{"formula": "gas-phase electron-impact dissociative ionization AsS + e⁻ → As⁺ + S + 2e⁻", "xc": "CCSD(T)//ωB97X-D3(BJ)", "remark": "not checked against measurements; an atom's spin-orbit lowering may be too small", "E_th (thermochemical, 0 K) [eV]": 13.62}
{"formula": "gas-phase dissociative electron attachment e⁻ + CuCl(SMe2) → CuCl⁻ + Me2S", "xc": "CCSD(T)//ωB97X-D3(BJ)", "remark": "not checked against measurements", "E_th (thermochemical, 0 K) [eV]": 0.60}
{"formula": "dissociative ionization of gas-phase TaO2H by electron impact to give Ta(O)H⁺ + O + 2e⁻", "xc": "CCSD(T)//ωB97X-D3(BJ)", "remark": "not checked against measurements; a ground state's spin is unsure", "E_th (thermochemical, 0 K) [eV]": 14.96}
{"formula": "electron-induced dipolar dissociation of gaseous RuF2Cl into F⁻ and RuFCl⁺", "xc": "r2SCAN-D4//ωB97X-D3(BJ)", "remark": "not checked against measurements", "E_th (thermochemical, 0 K) [eV]": 10.21}
{"formula": "gas-phase dissociative electron attachment e⁻ + ZrCl2(NEt2) → ZrCl2 + NEt2⁻", "xc": "r2SCAN-D4//ωB97X-D3(BJ)", "remark": "not checked against measurements", "E_th (thermochemical, 0 K) [eV]": 3.34}
{"formula": "the gas-phase dissociative ionization e⁻ + SiHFBr2 → SiHBr2 + F⁺ + 2 e⁻", "xc": "r2SCAN-D4//ωB97X-D3(BJ)", "remark": "not checked against measurements", "E_th (thermochemical, 0 K) [eV]": 23.86}
{"formula": "gas-phase ion-pair formation e⁻ + Co(iPr-amd) → Co⁻ + iPr-amd⁺ (rearranged) + e⁻", "case": "iPr-amd: N,N'-diisopropylacetamidinato", "xc": "r2SCAN-D4//ωB97X-D3(BJ)", "remark": "not checked against measurements", "E_th (thermochemical, 0 K) [eV]": 7.82}
{"formula": "electron-induced dipolar dissociation of gaseous TaClBr3 into Br⁻ and TaClBr2⁺", "xc": "CCSD(T)//ωB97X-D3(BJ)", "remark": "not checked against measurements", "E_th (thermochemical, 0 K) [eV]": 7.79}
{"formula": "dissociative ionization of gaseous C2F5CH2OH by electron impact to give C2F5 + CH2OH⁺ + 2 e⁻", "case": "parent molecule: 2,2,3,3,3-pentafluoro-1-propanol", "xc": "PBE0-D3(BJ)//ωB97X-D3(BJ)", "E_th (thermochemical, 0 K) [eV]": 11.37}
{"formula": "gas-phase dissociative ionization e⁻ + GeMeBr → GeBr + CH3⁺ + 2 e⁻", "xc": "CCSD(T)//ωB97X-D3(BJ)", "remark": "not checked against measurements", "E_th (thermochemical, 0 K) [eV]": 12.48}
{"formula": "gas-phase ion-pair formation e⁻ + StBu → tBu⁺ + S⁻ + e⁻", "case": "parent molecule: tert-butanethiyl radical", "xc": "PBE0-D3(BJ)//ωB97X-D3(BJ)", "remark": "not checked against measurements", "E_th (thermochemical, 0 K) [eV]": 7.57}
{"formula": "gas-phase ion-pair formation e⁻ + BMeI2 → BMeI⁺ + I⁻ + e⁻", "xc": "B2GP-PLYP-D3(BJ)//ωB97X-D3(BJ)", "remark": "not checked against measurements", "E_th (thermochemical, 0 K) [eV]": 7.03}
{"formula": "dissociative ionization of gas-phase ReH2 by electron impact to give ReH⁺ + H + 2e⁻", "xc": "ωB97M-V//ωB97X-D3(BJ)", "remark": "not checked against measurements; a ground state's spin is unsure", "E_th (thermochemical, 0 K) [eV]": 10.09}
{"formula": "gas-phase dissociative electron attachment e⁻ + SiH(OEt) → Si(OEt)⁻ + H", "xc": "ωB97M-V//ωB97X-D3(BJ)", "remark": "not checked against measurements", "E_th (thermochemical, 0 K) [eV]": 2.87}
{"formula": "gas-phase dissociative ionization e⁻ + dmbd → CH3C(CH2)C(CH)CH3 + H⁺ + 2 e⁻", "case": "parent molecule: 2,3-dimethyl-1,3-butadiene", "xc": "ωB97M-V//ωB97X-D3(BJ)", "E_th (thermochemical, 0 K) [eV]": 18.22}
{"formula": "gas-phase dissociative ionization e⁻ + Rh(acac)(C2H4) → Rh(C2H4) + acac⁺ (rearranged) + 2 e⁻", "case": "acac: acetylacetonato", "xc": "PBE0-D3(BJ)//ωB97X-D3(BJ)", "remark": "not checked against measurements", "E_th (thermochemical, 0 K) [eV]": 11.73}
{"formula": "gas-phase dissociative ionization e⁻ + Ir(EtCp) → Ir + EtCp⁺ + 2 e⁻", "xc": "CCSD(T)//ωB97X-D3(BJ)", "remark": "not checked against measurements; some of this molecule's thresholds have a large triples correction; includes a large, rough spin-orbit shift; a ground state's spin is unsure", "E_th (thermochemical, 0 K) [eV]": 11.11}
{"formula": "dissociative electron attachment to gas-phase SnH2(OH)2 yielding H⁻ and SnH(OH)2", "xc": "ωB97M-V//ωB97X-D3(BJ)", "remark": "not checked against measurements", "E_th (thermochemical, 0 K) [eV]": 2.32}
{"formula": "gas-phase dissociative electron attachment e⁻ + Zr(CF3)(OMe)3 → Zr(OMe)3⁻ + CF3", "xc": "B2GP-PLYP-D3(BJ)//ωB97X-D3(BJ)", "remark": "not checked against measurements", "E_th (thermochemical, 0 K) [eV]": 2.95}
{"formula": "gas-phase dissociative ionization e⁻ + CoCp(N2) → CoCp⁺ + N2 + 2 e⁻", "xc": "PBE0-D3(BJ)//ωB97X-D3(BJ)", "remark": "not checked against measurements", "E_th (thermochemical, 0 K) [eV]": 7.80}
{"formula": "gas-phase ion-pair formation e⁻ + Ti(iPr)Cl3 → TiCl3⁻ + iPr⁺ + e⁻", "xc": "ωB97M-V//ωB97X-D3(BJ)", "remark": "not checked against measurements; far from the other functionals", "E_th (thermochemical, 0 K) [eV]": 6.94}
{"formula": "electron-induced dipolar dissociation of gaseous NI3 into I⁻ and NI2⁺", "xc": "ωB97M-V//ωB97X-D3(BJ)", "remark": "not checked against measurements; a ground state's spin is unsure", "E_th (thermochemical, 0 K) [eV]": 6.95}
{"formula": "dissociative electron ionisation of an isolated GeCl(OH) molecule into GeCl⁺, neutral OH and 2 outgoing electrons", "xc": "PBE0-D3(BJ)//ωB97X-D3(BJ)", "remark": "not checked against measurements", "E_th (thermochemical, 0 K) [eV]": 11.75}
{"formula": "gas-phase ion-pair formation e⁻ + RhCp(CO)(CNMe) → Rh(CO)(CNMe)⁺ + Cp⁻ + e⁻", "case": "CNMe: methyl isocyanide", "xc": "ωB97M-V//ωB97X-D3(BJ)", "remark": "not checked against measurements; a ground state's spin is unsure", "E_th (thermochemical, 0 K) [eV]": 8.44}